crystal	symmetry	system	method	electronic DOS in a window of about ±0.4 eV centered on the Fermi energy [states/eV per atom]
CsCl-type ruthenium monosilicide	Pm3̄m	manganese replacing ruthenium, 1 in 16	HSE	0.101
LaY2Ni4Zn2	C2/m	-	GGA-PBEsol	0.695